DFT results

Formula & Space group & System & Functional & Remark & Result \\
\hline
C1 Ge3 Si4 & Amm2 & +0.5% uniaxial strain along [010] & MACE-MPA-0 (machine-learned potential) & - & ΔE vs. the undeformed cell 0.154 meV per atom; uniaxial stress (+ tensile, − compressive) 0.537 GPa \\
O6 Pb1 Sn1 Sr1 Ti1 & Pmm2 & +3% biaxial strain in the (001) plane, other dimensions held & LDA & doubtful & ΔE vs. the undeformed cell 25.86 meV per atom \\
As1 Fe1 S1 & P2$_1$/c & -3% biaxial strain in the (100) plane & PET-OMat-S (machine-learned potential) & - & ΔE vs. the undeformed cell 34.03 meV per atom; mean in-plane stress (negative in compression) -13.50 GPa \\
Co3 Fe2 Ga1 & P4/mmm & +1.5% biaxial strain in the (100) plane & PBEsol & doubtful & ΔE vs. the undeformed cell 3.465 meV per atom \\
O3 Sc2 & R$\bar{3}$c & -1% uniaxial strain along [0001] & CHGNet 0.3.0 (machine-learned potential) & - & ΔE vs. the undeformed cell 0.600 meV per atom; uniaxial stress (+ tensile, − compressive) -1.646 GPa \\
Ga1 In3 S2 Se2 & P3m1 & -1.2% biaxial strain in the (0001) plane & PET-OMat-S+D3(BJ) (machine-learned potential) & - & ΔE vs. the undeformed cell 2.146 meV per atom; mean in-plane stress (negative in compression) -1.116 GPa \\
Al2 Sn1 & Immm & +1.6% biaxial strain in the (010) plane, other dimensions held & PET-OMAD-S (machine-learned potential) & - & ΔE vs. the undeformed cell 4.074 meV per atom; mean in-plane stress (negative in compression) 1.952 GPa \\
C2 Ge5 Sn3 & Imm2 & -3% biaxial strain in the (001) plane & MACE-MPA-0 (machine-learned potential) & - & ΔE vs. the undeformed cell 7.093 meV per atom; mean in-plane stress (negative in compression) -1.661 GPa \\
La1 Lu1 O3 & C2/m & +2% uniaxial strain along [100] & MACE-MPA-0+D3(BJ) (machine-learned potential) & - & ΔE vs. the undeformed cell 1.970 meV per atom; uniaxial stress (+ tensile, − compressive) 2.104 GPa \\
Pt2 S8 Sn1 Ti1 & C2/m & +3.6% biaxial strain in the (001) plane, other dimensions held & MACE-MPA-0 (machine-learned potential) & - & ΔE vs. the undeformed cell 15.34 meV per atom; mean in-plane stress (negative in compression) 3.002 GPa \\
Al2 C3 Zr5 & R$\bar{3}$m & -0.8% biaxial strain in the (11-20) plane & PET-MAD-S 1.6 (machine-learned potential) & - & ΔE vs. the undeformed cell 1.962 meV per atom; mean in-plane stress (negative in compression) -2.304 GPa \\
Ru2 Si3 W1 Zr3 & Amm2 & +0.5% biaxial strain in the (100) plane & MACE-MPA-0 (machine-learned potential) & - & ΔE vs. the undeformed cell 0.622 meV per atom; mean in-plane stress (negative in compression) 1.215 GPa \\
Al1 Cu1 & P$\bar{1}$ & -1% uniaxial strain along [001] & EAM (force field) & - & ΔE vs. the undeformed cell 0.820 meV per atom; uniaxial stress (+ tensile, − compressive) -1.673 GPa \\
In1 Li1 O1 & P4/mmm & +1.6% biaxial strain in the (110) plane & PET-MAD-S 1.6 (machine-learned potential) & - & ΔE vs. the undeformed cell 6.428 meV per atom; mean in-plane stress (negative in compression) 4.334 GPa \\
C4 Hf1 Ta3 & Pm$\bar{3}$m & +2% biaxial strain in the (111) plane & SevenNet-0 (machine-learned potential) & - & ΔE vs. the undeformed cell 11.65 meV per atom; mean in-plane stress (negative in compression) 8.070 GPa \\
Hg1 S2 Zn1 & P3m1 & -1.6% uniaxial strain along [0001] & PBE & - & ΔE vs. the undeformed cell 1.755 meV per atom; uniaxial stress (+ tensile, − compressive) -1.427 GPa \\
K2NiF4-type Ca$_2$SiO$_4$ & I4/mmm & +2% biaxial strain in the (110) plane, other dimensions held & PBEsol & - & ΔE vs. the undeformed cell 9.918 meV per atom; mean in-plane stress (negative in compression) 7.597 GPa \\
Fe1 Ni1 O2 & P3m1 & -2.4% biaxial strain in the (0001) plane & SevenNet-0 (machine-learned potential) & - & ΔE vs. the undeformed cell 8.680 meV per atom; mean in-plane stress (negative in compression) -5.487 GPa \\
Sn2GeSi & P-4m2 & +1% uniaxial strain along [110], other dimensions held & PBEsol & - & ΔE vs. the undeformed cell 0.621 meV per atom; uniaxial stress (+ tensile, − compressive) 0.896 GPa \\
rutile TiO2 & P42/mnm & +1.5% uniaxial strain along [001], other dimensions held & revPBE & doubtful: it includes the strain energy of another functional's geometry & ΔE vs. the undeformed cell -8.656 meV per atom \\
Al1 As1 Ga1 N1 & P3m1 & -1% biaxial strain in the (0001) plane & PET-OMAD-S (machine-learned potential) & - & ΔE vs. the undeformed cell 1.450 meV per atom; mean in-plane stress (negative in compression) -1.518 GPa \\
Co5 Fe4 Pt1 & Cmmm & -0.5% uniaxial strain along [001] & PET-OMat-S (machine-learned potential) & - & ΔE vs. the undeformed cell 0.105 meV per atom; uniaxial stress (+ tensile, − compressive) -0.584 GPa \\
Mo1 S1 Se1 & - & 2D sheet, +1.6% uniaxial strain in its plane, at right angles to a shortest lattice vector, other dimensions held & LDA & - & ΔE vs. the undeformed cell 2.838 meV per atom; σ$_{2D}$ (uniaxial, tensile positive) 2.037 N/m \\
β-Li$_2$SO$_4$ & - & -1.5% uniaxial strain along [010] & MACE-MPA-0 (machine-learned potential) & - & ΔE vs. the undeformed cell 0.507 meV per atom; uniaxial stress (+ tensile, − compressive) -0.863 GPa \\
Si2GeO6 & C222 & -1.5% biaxial strain in the (100) plane & PBE & - & ΔE vs. the undeformed cell 3.305 meV per atom; mean in-plane stress (negative in compression) -2.373 GPa \\
Ge4 S2 Se1 Te1 & Cm & +3% uniaxial strain along [001], other dimensions held & RPBE & doubtful: it relaxed to a cell whose proportions differ from the given one's by over 8% & ΔE vs. the undeformed cell 4.079 meV per atom; uniaxial stress (+ tensile, − compressive) 1.737 GPa; hole conductivity effective mass (directional harmonic mean) 1.095 m_e \\
O10 Ta3 V1 & Amm2 & +1.5% biaxial strain in the (100) plane & PET-MAD-S 1.6 (machine-learned potential) & - & ΔE vs. the undeformed cell 5.268 meV per atom; mean in-plane stress (negative in compression) 3.382 GPa \\
Ba1 O3 Ti1 & Amm2 & -2% biaxial strain in the (100) plane & PET-OMAD-S (machine-learned potential) & - & ΔE vs. the undeformed cell 6.136 meV per atom; mean in-plane stress (negative in compression) -4.081 GPa \\
BaSrZrSnO6 & F-43m & +3% uniaxial strain along [001], other dimensions held & rigid-ion Morse (force field) & - & ΔE vs. the undeformed cell 11.20 meV per atom; uniaxial stress (+ tensile, − compressive) 7.961 GPa \\
Cd1 K1 Sb1 & P4/nmm & +0.75% uniaxial strain along [110] & r²SCAN+SOC & - & ΔE vs. the undeformed cell 0.214 meV per atom; uniaxial stress (+ tensile, − compressive) 0.282 GPa \\
Si4 Ta2 Ti1 Zr1 & Pmm2 & -0.75% uniaxial strain along [010] & MACE-MPA-0 (machine-learned potential) & - & ΔE vs. the undeformed cell 0.351 meV per atom; uniaxial stress (+ tensile, − compressive) -0.892 GPa \\
inverse perovskite Sc$_3$InN & - & -1.5% biaxial strain in the (001) plane & PET-MAD-S 1.6 (machine-learned potential) & - & ΔE vs. the undeformed cell 4.772 meV per atom; mean in-plane stress (negative in compression) -3.058 GPa \\